First-principles data

Compound	Symmetry	System	Method	Result
Sb2OSe2	P21/m	-	vdW-DF-cx	atomic volume 23 A^3/atom
B31 nickel monosilicide	-	-	phonons alone in r2SCAN, at 300 K	r2SCAN electron mean free path at 300 K 14.4 nm
B2 Nb2 Ti1	No. 127	-	r2SCAN	theoretical density 6.90 g/cc; formation energy with respect to competing phases -7 meV per atom; cohesive energy 6.71 eV per atom; DOS(E_F) 0.64 per eV per atom
Ag1 Cu4 Lu1	No. 216	-	r2SCAN	atomic volume 14 A^3/atom
coesite (silicon(IV) oxide)	-	-	r2SCAN, averaged at 300 K	average hole effective mass 3.61 m_e
La3BiO6	P-3m1	-	HSE06, of the electrons alone, at long wavelengths	birefringence δ 0.037; RI 2.191
Cu1 Se2 Y1	No. 156	-	r2SCAN+rVV10	net magnetic moment μ 0.0 Bohr magnetons per atom
As5 Cu1 Hg1 Si3	No. 1	gap: HSE06, wavelength: 589, thickness: 500	r2SCAN with independent particles and HSE06's gap, where absorption reaches 1 per μm	absorption onset (α = 1 μm⁻¹) 1.31 eV
Ba1 Sb1 Te5 Zr2	No. 44	-	r2SCAN+rVV10, for the best-conducting or the mean polarisation	lowest plasmon energy (best-conducting or mean polarization) 14.02 eV
LuCu3(BO3)2	R-3	-	r2SCAN	ΔE_f -2.0 eV per atom
As2 Ba1 Os2	No. 139	-	LDA	ΔE_f -0.4 eV per atom
Ba5Nb8O18	P4/mmm	-	r2SCAN	theoretical density 6.77 g/cc; formation energy with respect to competing phases 5 meV per atom; cohesive energy 6.60 eV per atom; DOS(E_F) 0.23 per eV per atom